Computed values

Calculations on the reaction Si-H* + BuSH → Si-SBu* + H2 (BuSH = butanethiol) on dimerized Si(100)-(2×1) surface saturated with one H atom per dimer atom (1.18 nm² cell) with r2SCAN+rVV10 yield a newly formed S-Si bond length in the product of 2.14 angstrom.